trigonal AlGaIn₄As₆ (space group P3m1)
functional: DFT-r2SCAN
density: 5.240 g/cm³
mean distance to the nearest neighbour: 2.548 Å
lattice constant a: 4.204 Å
lattice constant c: 20.82 Å
mean distance from the As site to its first shell of neighbours: 2.582 Å

orthorhombic Li₃NaK₂Cs₂Te₄ (space group Fmm2)
functional: DFT-r2SCAN
density: 3.570 g/cm³
mean distance to the nearest neighbour: 3.166 Å
lattice constant a: 10.03 Å
lattice constant b: 10.08 Å
lattice constant c: 16.53 Å
mean distance from Na to its 4 nearest neighbours: 3.038 Å

monoclinic ZnC₄H₄S₄ (space group C2)
functional: DFT-r2SCAN
density: 1.873 g/cm³
mean distance to the nearest neighbour: 1.433 Å
lattice constant a: 8.941 Å
lattice constant b: 7.390 Å
lattice constant c: 7.484 Å
β of the conventional cell: 118.2 °

CsNaWCl6 (space group P312)
functional: DFT-r2SCAN
density: 3.005 g/cm³
mean distance to the nearest neighbour: 2.544 Å
lattice constant a: 6.803 Å
lattice constant c: 7.616 Å
mean distance from the W site to its 6 nearest neighbours: 2.377 Å

orthorhombic Cr₃C (space group Immm)
functional: DFT-r2SCAN
density: 6.859 g/cm³
mean distance to the nearest neighbour: 1.927 Å
lattice constant a: 2.681 Å
lattice constant b: 3.931 Å
lattice constant c: 7.720 Å
mean distance from the Cr site to its 2 nearest neighbours: 1.931 Å

triclinic GaInTeS₅ (space group P1)
functional: DFT-r2SCAN
density: 3.517 g/cm³
mean distance to the nearest neighbour: 2.308 Å
lattice constant b: 6.702 Å
mean distance from In to its 4 nearest neighbours: 2.501 Å

orthorhombic Rh₄Nb₃TaLa₂ (space group C222)
functional: DFT-r2SCAN
density: 9.049 g/cm³
mean distance to the nearest neighbour: 2.739 Å
lattice constant a: 6.353 Å
lattice constant b: 10.50 Å
lattice constant c: 6.324 Å
mean distance from the Rh site to its 5 nearest neighbours: 2.603 Å

TaNbCSe2 (space group C2/m)
functional: r2SCAN+D3(BJ)
density: 8.518 g/cm³
mean distance to the nearest neighbour: 2.384 Å
lattice constant a: 18.22 Å
lattice constant b: 3.319 Å
lattice constant c: 5.754 Å
β of the conventional cell: 95.95 °